Computed values

Crystal	Symmetry	System	Theory	Remark	Result
H_i in a-In-Sn-O (In:Sn = 5:1)	-	-	r2SCAN	a learned potential made the glass; not checked against measurements; the RPA puts such levels lower in energy	intersite standard deviation of the (+1/-1) level position (hydride centres only in the -1 state) 0.25 eV
amorphous HfO2 with a starting OH coverage of 6.7 nm⁻² and an adsorbed HCl loading of 1.7 nm⁻²	-	1.20 nm² cell	HSE06//r2SCAN+rVV10	a rebuilt layer, which a real surface needn't reach; one patch of a glass that a learned potential made	energy of the highest occupied electronic state in the slab's upper half, with the vacuum level at zero -7.33 eV; LUMO level of the upper half of the slab relative to vacuum -1.80 eV
GaN (gallium mononitride)	-	Ge_Ga-N_i, charge +1, spin 1/2, about C1 symmetry, nucleus: N with 1 N at 1.33 Å, 1 Ge at 1.80 Å and 1 Ga at 1.91 Å, part of the defect, 1.33 Å from the atom with the most spin	HSE06	-	a_iso(¹⁴N) 8.70 MHz; ¹⁴N dipolar HFCC A_dip (A∥ = A_iso + 2A_dip) 15.5 MHz; ¹⁴N quadrupole coupling constant e²qQ/h -4.48 MHz; asymmetry parameter η 0.38; integrated spin magnetization in the atom's Voronoi volume 0.282 electrons; PAW-sphere s spin population of the atom 0.006 electrons
Ir(111) with a (2×2) O adlayer at quarter-monolayer coverage in fcc hollows	-	band of the bend of OH bonded to two Ir (mixed with the skeletal bend at CH bonded to two C and Ru; the lower in wavenumber of 2 such; one mode per cell) at the reacting site after the step Ru(EtCp)2 → C14H17Ru* + H* (Ru(EtCp)2 dissociates at a C-H bond of an ethyl's CH3), 1.0 nm² cell	r2SCAN+rVV10	such values missed their lab check in r2SCAN+rVV10; the product may have lower forms	harmonic frequency ω 601 cm⁻¹; harmonic wavenumber with deuterium substituted for hydrogen 459 cm⁻¹
silicon (100) (clean p(2×2) asymmetric-dimer starting surface, HBr uptake 3.4 nm⁻²)	-	recoil ejection of SiBr from the surface, kick along the outward normal to the group SiBr as a whole, which has 3 Si-Si bonds to the surface and whose Si lies 2.07 Å below the highest atom, 1.18 nm² cell at 0 K	r2SCAN molecular dynamics	this method missed its lab check on differences between elements' cohesive energies; a weaker kick already tears the group apart; the threshold for a recoil of one of its atoms alone could be quite different	threshold recoil energy 18.5 eV; threshold recoil energy as a multiple of the removal energy without relaxation 2.89
ZrSiO4 (zirconium(IV) silicate)	I4_1/amd, #141	Sr_Zr defect	r2SCAN with HSE06 band edges + a polaron self-interaction correction	a charge may not be stable; the host's gap may be too narrow; the carriers probably lie mostly on the host's atoms	charge-state transition level (-1/-2) referenced to the VBM 1.30 eV; charge-state transition level (-1/-2) under the CBM 5.15 eV
TiN (titanium(III) nitride)	Fm-3m, #225	Rh diffusion via vacancies, on N's site, paired with a vacancy of N	r2SCAN	not checked against measurements	vacancy–solute binding energy, positive for attraction 0.05 eV
GaAs (gallium monoarsenide)	-	Mo_i defect, net spin 1 μB at charge +1 and 0 μB at charge 0	r2SCAN	such energies were too low in their lab check	vertical emission energy for radiative capture of an electron by the defect in charge state +1 0.17 eV; E_abs for electron photoemission to the conduction band from q = 0 (vertical) 0.48 eV; vertical emission energy for recombination of a valence band hole with the defect in charge state 0 0.47 eV; vertical optical ionization energy, hole to the valence band, initial charge state +1 0.78 eV
W_i in a-SiCN:H ([H] = 39 at.%)	-	charge 0, mean over cells	DD-PBE0 on r2SCAN geometries	not checked against measurements; the glass is a bond-switching model; an electronic state is unsure; a saddle is unconfirmed; a lower path may be missing	migration barrier over 10 Å from the lowest-energy site 6.87 eV
α-aluminum(III) oxide	-	Si_Al-Zn_Al, charge -1, spin 1/2, about C1 symmetry, nucleus: O with 3 Al at 1.80 to 1.92 Å, 2.32 Å from the atom with the most spin	HSE06	this charge is never the stable one	local p-channel spin population (PAW-sphere projection) 0.050 electrons
ordered Hf0.5Zr0.5O2	Pc, #7	W_Hf-Y_Zr, polar orthorhombic phase, Hf and Zr in alternate (001) planes, charge -1, spin 1, about C1 symmetry, nucleus: Hf with 7 O at 2.03 to 2.26 Å, 3.48 Å from the atom with the most spin	DD-PBE0 on HSE06 geometries	-	integrated spin magnetization in the atom's Voronoi volume 0.003 electrons
wurtzite AlN	P63mc	Sb on N's site, charge +3, spin 3/2, about C3v symmetry, nucleus: N with 4 Al at 1.87 to 1.93 Å, 2.93 Å from the atom with the most spin, mean of 3 alike	PBEsol on HSE06 geometries	the ground state is unsure	a_iso(¹⁴N) 5.28 MHz; ¹⁴N dipolar HFCC A_dip (A∥ = A_iso + 2A_dip) 2.30 MHz; ¹⁴N quadrupole coupling constant e²qQ/h -0.47 MHz; integrated spin magnetization in the atom's Voronoi volume 0.139 electrons
substitutional Ir at a site 0.3 Å below the Ru(10-11) surface	-	-	r2SCAN+rVV10 on rescaled rev-vdW-DF2 geometries	the same calculation in rev-vdW-DF2 missed its lab check on pure metals	formation energy of substitutional Ir on the Ru site (referenced to the elemental solids) -0.44 eV; energy of the impurity at this site relative to the same kind of site 4.4 Å deep (negative means more stable here) -0.20 eV
amorphous indium gallium zinc oxide with an atomic ratio of In:Ga:Zn = 1:3:2	-	O atom (neighbours Ga at 1.84 Å (which has 4 O), Ga at 1.88 Å (5 O), In at 2.17 Å (5 O)), defect-free, quenched sample 7, 1 eV broadening, energy scale calibrated to ZnO's measured peak	LAK with a full core hole on r2SCAN geometries	such values missed their lab check; a learned potential made the glass	O K-edge absorption onset at a cross section of 0.25 Mb 532.36 eV; O K-edge XAS centroid (528–548 eV) 538.65 eV; O K-edge NEXAFS peak position (1st of 3) 535.2 eV; absorption peak position E_peak at the O K edge (peak 2 of 3) 538.6 eV; O K-edge absorption peak energy (3rd of 3 peaks) 540.8 eV
gaseous Re(SiH3)Cl4	-	-	r2SCAN-D4//ωB97X-D3(BJ)	the singlet is spin-contaminated, so the true gap may be twice this; strong spin-orbit coupling is left out	singlet energy relative to the triplet 33.6 kJ/mol
interstitially incorporated Mo in amorphous Sc2O3	-	charge 0, mean over cells' lowest sites	PBEsol on r2SCAN geometries	not checked against measurements; a learned potential made the glass	E_sol (ref. bulk Mo) 3.84 eV; solution energy referenced to the isolated Mo atom -3.28 eV
interstitial O atom in the vicinity of the a-Al2O3/a-In3GaZn2O8 interface	-	7.3 Å into the amorphous In3GaZn2O8 from interface 2, bonded to 1 In + 1 O + 1 Zn at charge +2, bonded to 2 In + 2 Zn at charge -2	HSE06	one site in one model; a metastable level; not converged with the cell's size; this method missed its lab check; includes rebonding	mass-weighted displacement ΔQ between charge states +2 and +1 5.7 amu^½ Å
pristine anatase TiO2(101)	-	surface Ti atom (bonded to 5 O, and to O of the adsorbate; 0.7 Å below the adsorbate-free surface's top heavy atom) beside intact adsorbed EtOH, coverage 0.86 per nm²	HSE06 ΔSCF on r2SCAN+rVV10 geometries	its calibration, in a metal, may not carry over; less sure for a transition metal in a compound	BE(Ti 2p3/2) relative to E_vac of the surface prior to adsorption (single-line experimental calibration) 463.72 eV
wurtzite AlN co-doped with Mg (8.33% of cation sites) and Zr (8.33% of cation sites)	-	(0001) film at +2% biaxial strain, one quasi-random Al40Mg4Zr4N48 cell, lowest unconstrained path found for polarization reversal in 48 formula units	r2SCAN+rVV10	not checked against measurements	polarization reversal barrier 70.8 meV per formula unit
cubic cerium dioxide	-	Mn on the Ce site	r2SCAN	-	μ_Mn in the PAW sphere at defect charge state q = -1 3.62 Bohr magnetons
(0001) slab in vacuum with 6 cation layers cleaved from bulk wurtzite ZnO (space group P6_3mc)	-	2×2 cell, with 2 × (OH⁻ added on the positive face and H⁺ added on the negative face) per 36 Å² cell	r2SCAN+rVV10	not checked against measurements; sensitive to the arrangement of H; the k-mesh can miss a band edge	surface ionization energy at the positive end of the polarization 4.25 eV; ionisation energy I of the surface with negative bound charge 4.78 eV; electron affinity χ of the positively poled surface 2.92 eV; P− surface electron affinity 3.45 eV; computed E_gap (counting any surface states) 1.34 eV
hydrolysis of the Ge-H bond of GeH2(SiH3)-H (a cluster model of SiGe) by water assisted by NH3 in aqueous solution	-	3 further explicit waters, etchant at 1 mol/L, direct path with no adduct	ωB97M-V/C-PCM//B3LYP-D4	this method missed its lab check; the change with temperature is unreliable; ωB97M-V's barriers for Ge and SiGe are far above those from measured etch rates	log10 of the Eyring rate constant per bond (s⁻¹) at 80 °C and 1 M etchant -11.5
zinc-blende SiGe	F-43m	P on Ge's site next to P on Si's site, an ordered alloy, charge +1, spin 1/2, about C3v symmetry	PBEsol on HSE06 geometries	-	total spin-up minus spin-down population of the Ge atoms 0.24 electrons; total spin-up minus spin-down population of the P atoms 0.49 electrons; total spin-up minus spin-down population of the Si atoms 0.27 electrons
Os (osmium)	P6_3/mmc, #194	substrate-free layer, 0.65 nm thick, parallel to the (0001) plane, 3 atomic layers, with 7.7 H atoms/nm² adsorbed in an ordered layer on the top face, 300 K, current along [1-100]	r2SCAN	not checked against measurements	ballistic electrical conductance per unit width with a rigid -0.2 eV shift of the Fermi level 10.3 G₀/nm; ballistic electrical conductance per unit width with a rigid -0.1 eV shift of the Fermi level 10.7 G₀/nm; ballistic electrical conductance per unit width with a rigid +0.1 eV shift of the Fermi level 11.1 G₀/nm; ballistic electrical conductance per unit width with a rigid +0.2 eV shift of the Fermi level 11.1 G₀/nm
O dangling bond (backed by one Si) with added OH near the interface of SiO2 on Si(001) (model 2)	-	3.8 Å into the amorphous SiO2 from interface 2	HISS	one site in one model; its depth differs with its charge; the site was built around H, so may be tight; a lower structure may be missing; not checked against measurements	binding energy (bound if positive) w.r.t. the free OH radical, p-type limit with EF at the VBM of Si 1.81 eV; binding energy (positive if bound) relative to a free OH radical, Fermi level at mid-gap of Si 1.11 eV; Eb (>0 bound, free OH radical reference) with EF at the CBM of Si 0.40 eV
adsorbed MoI4 on the Si-terminated tetragonal-phase MoSi2(112) slab with a preadsorbed CH3 coverage of 6.5 nm⁻²	-	1.24 nm² cell	r2SCAN+rVV10//rev-vdW-DF2	the same calculation in rev-vdW-DF2 missed its lab check on clean surfaces; the surface itself rearranges; the layer has a lower arrangement that the search missed; may include a further rebuilding of the surface	Ead (negative = bound) -0.53 eV
rhombohedral lanthanum aluminium oxide	R-3c, #167	Sc_Al defect, net spin 1 μB at charge +1 and 0 μB at charge 0	DD-r2SCAN	such values missed their lab check	vertical emission energy for radiative capture of an electron by the defect in charge state +1 4.39 eV; vertical optical ionization energy, hole to the valence band, initial charge state +1 1.86 eV
first intermediate in the aqueous cleavage of the Si-N bond of Si(NHSiH3)2(NH2)-NH2 (a cluster model of silicon nitride) by OH⁻ with N(CH3)4⁺	-	3 further explicit waters, etchant at 1 mol/L, its parts already together, associative path; at this point: adduct	ωB97M-V/SMD//B3LYP-D4	-	Si(central)–N(leaving) Wiberg index 0.59; IAO-derived charge of the silicon center 1.68 e; charge of the departing N atom in the intrinsic atomic orbital basis -0.99 e; WBI(Si–O, new bond) 0.46
the aqueous cleavage of the Ga-N bond of GaF2(H2O)-NHGa(OH)2(H2O) (a cluster model of GaN) by H2O2 (keeping its O-O bond)	-	3 further explicit waters, etchant at 1 mol/L, a path on which the metal first binds the new group	ωB97M-V/C-PCM//B3LYP-D4	this method missed its lab check; includes the metal's uptake of water; the metal may hold too few waters; forms with a further bridge, which can be much lower, were left out	Gibbs free energy of the reactant complex relative to the separated reactants at 25 °C -12.3 kJ/mol; Gibbs energy of the first transition state relative to the separated reactants (2 Ga-O bonds form and H transfer, 25 °C) 19.4 kJ/mol; Gibbs free energy of the intermediate (bond intact, new non-water ligand on the metal) relative to the separated reactants at 25 °C 3.1 kJ/mol; Gibbs energy of the Ga–N cleavage transition state (TS2) at 25 °C measured from the reactants at infinite separation 58.5 kJ/mol; Gibbs energy ΔG of the post-reactive complex relative to the reactants at infinite separation (25 °C) -20.7 kJ/mol
α-cristobalite SiO2(101) surface with 4.9 single silanol groups per nm²	-	C atom (in C2H6Ga; bonded to 2 H, C and Ga) of the adsorbed product of the step O-GaEt2* → O-GaHEt* + CH2=CH2 (earlier: GaEt3 binds at O-H and loses Et as C2H6), coverage 0.61 per nm²	r2SCAN ΔSCF on r2SCAN+rVV10 geometries	its lab check passed, but had no case like this; the product may have lower forms	BE(C 1s) relative to E_vac of the surface prior to adsorption (single-line experimental calibration) 289.53 eV
MgO (magnesium monoxide)	-	B_Mg-N_O, charge 0	r2SCAN	such values missed their lab check	initial-state chemical shift of the O 1s binding energy with respect to the defect-free host, averaged over 2 atoms located 1.9 Å from the center of the defect 1.40 eV; initial-state O 1s core-level shift ΔEB with respect to the perfect crystal for the atom at 2.7 Å from the defect centre -0.01 eV; initial-state chemical shift of the O 1s binding energy with respect to the defect-free host, averaged over 2 atoms located 2.9 Å from the center of the defect -0.90 eV; initial-state chemical shift of the O 1s binding energy with respect to the defect-free host, averaged over 2 atoms located 3.1 Å from the center of the defect -0.02 eV; initial-state O 1s core-level shift ΔEB with respect to the perfect crystal for the atom at 3.5 Å from the defect centre -0.81 eV
hexagonal lanthanum sesquioxide	P-3m1, #164	Sb_La defect, charge +1, spin 1/2, about C3v symmetry, nucleus: O with 5 La at 2.44 to 2.82 Å, 3.21 Å from the atom with the most spin, mean of 3 alike	HSE06	this charge is never the stable one	¹⁷O A_iso -7.73 MHz; uniaxial hyperfine constant b of the oxygen-17 nucleus (A∥ = a + 2b) -3.94 MHz; nuclear quadrupole coupling constant of ¹⁷O 0.92 MHz; asymmetry parameter η 0.04; integrated spin magnetization in the atom's Voronoi volume 0.029 electrons; PAW-sphere s spin population of the atom 0.001 electrons